DFT results

Compound & Space group & Functional & Result \\
\hline
hexagonal Ti2PdPtGa2 & P-6m2 & r2SCAN & Pd–Ga nearest-neighbor distance 2.52 Å; Pt–Ga nearest-neighbor distance 2.52 Å; distance between nearest titanium atoms 2.71 Å \\
rhombohedral K4ZnCl6 & R-3c & r2SCAN+rVV10 & Zn–Cl nearest-neighbor distance 2.50 Å; K–Cl nearest-neighbor distance 3.02 Å \\